First-principles data

crystal; symmetry; functional; volume [Å³/atom]
Zn2PtO4; P4122; DFT-HSE06; 11.1